Calculated properties

Ba4CuPt7 in C2221, middle pair / r2SCAN+SOC (remark: doubtful: it includes the strain energy of another functional's geometry) / pair interaction energy (negative = attractive): 0.015 eV
In₇PbO₁₂ in P1, No. 1, two solute atoms near each other / OFR2 (remark: doubtful: it includes the strain energy of another functional's geometry) / pair interaction energy (negative = attractive): -0.222 eV